Computed values

## ordered W₀.₇₅Mo₀.₂₅S₂, two-dimensional crystal, uniaxial strain of -1% in the sheet plane, transverse to the shortest primitive vector
HSE06@PBE results
ionisation energy: 5.90 eV